UV2 (#191) / r2SCAN / volume 16 Å³ per atom